Formula, Space group, Method, Total magnetic moment per atom [μB/atom]
V2GaO5, #2, r²SCAN, 0.00
Co4N, Pm-3m, r²SCAN, 1.37